Computed values

formula & symmetry & theory & bulk modulus [GPa] \\
\hline
BaCaSi$_{4}$ & C222$_{1}$, No. 20 & DFT (PBEsol) & 62 \\